We ran DFT (r2SCAN) on Ni5Pt3Si4 (I-42m) and found that its compression modulus is 199 GPa.
We ran HSE12s on a Cd_Sn center in Ca3CoIn3Sn2 (P-62m) (1 out of 6) (remark: doubtful: it relaxed to a cell whose proportions differ from the given one's by over 8%) and found that its D(E) averaged from about 0.4 eV below to about 0.4 eV above E_F is 0.435 states/eV per atom.
When a Fe_Mo center in Mo2C (P-31m) (1 out of 18) is calculated with r2SCAN+rVV10, the substitution energy is 0.77 eV.
We ran r2SCAN+rVV10 on a neutral S-on-Te antisite in In3GaTeS3 (Pm) (32-atom cell, from the pure elements) and found that its formation energy E_f is -0.94 eV.
We ran DFT (r2SCAN) on an In_Y center in YB4 (P4/mbm) (1 out of 8) (remark: doubtful: it includes the strain energy of another functional's geometry) and found that its substitution energy is 5.53 eV.
When ordered FrBr0.8I0.2(100) surface (Immm) (10.5 Å thin film) is calculated with hybrid DFT (HSE06), the EA is 1.55 eV.
We ran DFT (r2SCAN) on Sc4FeCo3 (I4/mmm) and found that its D(E) averaged from about 0.4 eV below to about 0.4 eV above E_F is 0.532 states/eV per atom.
When a neutral Au-on-Ag antisite in SrAu2AgZn2 (P-3m1) (36-atom cell) is calculated with hybrid DFT (HSE06) (remark: doubtful), the D(E) averaged from about 0.4 eV below to about 0.4 eV above E_F is 0.356 states/eV per atom.
When MoRh3Al2 (P4/mmm) is calculated with DFT (r2SCAN), the D(E) averaged from about 0.4 eV below to about 0.4 eV above E_F is 0.397 states/eV per atom, the G_VRH is 137.8 GPa, the Hill Young's modulus E_H is 346.7 GPa, the elastic stiffness constant C11 is 442.9 GPa, the elastic stiffness constant C12 is 113.9 GPa and the elastic stiffness constant C13 is 168.7 GPa.
We ran r2SCAN+SOC on Au6CuAl2(001) surface (Fmmm) (6.2 Å thin film) (remark: doubtful) and found that its D(E) averaged from about 0.2 eV below to about 0.2 eV above E_F is 0.339 states/eV per atom.
We ran hybrid DFT (HSE06) on the (010) surface of CuAlSTe (Cc) (7.9 Å film) and found that its average nearest-neighbour interatomic distance is 2.338 Å, its z_max − z_min of the slab's atomic positions is 6.876 Å and its minimum interatomic distance is 2.252 Å.
We ran CAM-B3LYP on Y2ScN3 (P-3m1) and found that its calculated maximum gap around the Fermi energy is 3.779 eV and its calculated HOMO-LUMO energy gap ΔE_HL is 3.779 eV.
We ran vdW-DF-cx on TiPdNiGa(110) surface (F-43m) (4.2 Å thin film) and found that its E_vac − E_F is 4.44 eV.
When Ti5Ru4Rh(110) surface (P4/mmm) (4.3 Å thin film) is calculated with optB88-vdW, the E_vac − E_F is 4.12 eV.
When a Co_Ir center in NbRuIr2 (P4/mmm) (1 out of 16) is calculated with DFT (PBEsol), the D(E) averaged from about 0.4 eV below to about 0.4 eV above E_F is 0.709 states/eV per atom.
When Ag3ScAl2O6 (C2/m) is calculated with hybrid DFT (HSE06), the threshold energy for strong absorption (10 per micrometer) is 4.131 eV, the optical reflectivity at a wavelength of 589 nm is 15.22 %, the RI at 589 nm is 2.279, the k (589 nm) is 0.000, the RI at 193 nm is 1.774 and the k (193 nm) is 1.519.
When Ba5SeS3Te (Imm2) is calculated with DFT (r2SCAN), the V/N is 36.0 Å³/atom.
When a neutral v_S center (site 4 of 4) in TaMo2SnS8 (P-6m2) (calculated in a cell of 36 atoms) is calculated with r2SCAN+rVV10, the D(E) averaged from about 0.4 eV below to about 0.4 eV above E_F is 0.127 states/eV per atom.
We ran DFT (r2SCAN) on RbAg3Br6 (P1) and found that its formation energy per atom is -0.80 eV/atom.
When the (010) surface of La2CuSi2 (C2/m) (6.3 Å film) is calculated with DFT (r2SCAN), the E_vac − E_F is 3.29 eV.
When a Mo_W center in TaV2W2Si10 (I4/mmm) (x_Mo = 12.5%) is calculated with HISS, the D(E) averaged from about 0.4 eV below to about 0.4 eV above E_F is 0.210 states/eV per atom.
When MgNiSi(010) surface (Pnma) (7.9 Å thin film) is calculated with DFT (PBEsol), the D(E) averaged from about 0.2 eV below to about 0.2 eV above E_F is 0.453 states/eV per atom.
When La4Y4Sc(001) surface (I4/mmm) (7.6 Å thin film) is calculated with DFT (PBEsol), the surface energy is 0.95 J/m².
We ran MACE-MPA-0 (machine-learned potential) on HgP2 (P63/mmc) and found that its formation energy per atom is 0.03 eV/atom.
When Hg2Zn3Se4Te (R3m) is calculated with Stillinger-Weber (force field), the V/N is 25.9 Å³/atom.
We ran DFT (PBEsol) on a Pt_Fe center in Fe2B (I4/mcm) (1 out of 16) and found that its substitution energy is 0.79 eV.
We ran DFT (r2SCAN) on HfTaV2Ge2 (Cmcm) and found that its D(E) averaged from about 0.4 eV below to about 0.4 eV above E_F is 0.425 states/eV per atom.
We ran hybrid DFT (HSE06) on a neutral Ru-on-Br antisite in K2RuBr6 (Fm-3m) (36-atom cell) (remark: doubtful: the cell, or its vacuum, may be too small for this result) and found that its M_tot per cell is 4.499 μB.
When YGaAl6N8 (P-42m) is calculated with B1WC, the calculated maximum gap around the Fermi energy is 3.878 eV and the calculated HOMO-LUMO energy gap ΔE_HL is 3.878 eV.
When a neutral Co_Ti center in ScTi2Co3 (P4/mmm) (24-atom cell, chemical potentials of the pure elements) is calculated with MACE-MPA-0 (machine-learned potential), the formation energy E_f is 1.34 eV.
When a neutral Se_i center in ScSb3Se3Te3 (Cm) (30-atom cell, chemical potentials of the pure elements) is calculated with PET-OMAD-S+D3(BJ) (machine-learned potential), the formation energy E_f is 1.67 eV.
We ran HISS on Mn12Ge2SnSi (Fm-3) and found that its D(E) averaged from about 0.4 eV below to about 0.4 eV above E_F is 0.325 states/eV per atom, its spin polarization near the Fermi level is -5.00 % and its largest local magnetic moment (spin contribution) is 4.112 μB.